DFT results

At the PBE level, AgMn$_{6}$Ge$_{4}$ (space group R-3m, No. 166) shows a ΔH$_{f}$ of 0.01 eV atom⁻¹. In experiments on MoN (phase not stated), the formation enthalpy is -17 kcal/mol. According to PBE, delta3-MoN (remark: doubtful: it includes the strain energy of another functional's geometry) has a ΔH$_{f}$ of -0.46 eV atom⁻¹. According to r2SCAN, BaPbTiO4 (space group I4mm) (remark: doubtful) has an effective mass of electrons of 0.74 m_e. According to BLYP+D3(BJ), ordered GaSe$_{0.5}$S$_{0.5}$ (space group P6$_{3}$mc, No. 186) (-0.5% biaxial strain in the (0001) plane) has a calculated E$_{gap}$ of 0.93 eV. According to PBE+D3(BJ), SbB5N6 (space group R32) (on the lattice of AlB5N6) has an average nearest-neighbor distance of 1.477 angstrom and a Sb-site bond length averaged over the 3 nearest neighbours of 1.972 angstrom. According to GFN1-xTB (tight binding), Si2GeSn (space group P3m1) (+3% biaxial strain in the (0001) plane) has a strain energy of 16.56 meV atom⁻¹ and an average in-plane stress (σ$_{xx}$ + σ$_{yy}$)/2 (tensile > 0) of 3.376 GPa. At the RPBE level, Co3PtGeSi3 (space group R3) (+2.4% biaxial strain in the (0001) plane, other dimensions held) shows a DOS within ~0.2 eV of E$_{F}$ of 0.485 states/eV per atom. According to PBE, an isolated sheet of SnCdBr$_{6}$ (on the lattice of ZnSnBr6) has an E$_{vac}$ − E$_{CBM}$ of 5.10 eV.